| Compound | Symmetry | Case | Theory | V/N [Å^3/atom] |
|---|---|---|---|---|
| NaO6YZr2 | Amm2, orthorhombic | - | PBE | 14.3 |
| AgScNb2O7 | I-4m2 | at 2.5 GPa | LDA | 13.0 |